pristine molybdenum (110) substrate, surface Mo atom (bonded to 10 Mo, and to Mo of the adsorbate; level with the adsorbate-free surface's top heavy atom) beside intact adsorbed Mo(NMe2)4, coverage 0.89 per nm² by r2SCAN on r2SCAN+rVV10 geometries (remark: partly dissociated, with a bond stretched by over 18%) -> ground-state Bader charge of Mo 0.03 e, Bader atomic charge q(Mo) in the core-hole final state, hole charge counted -0.44 e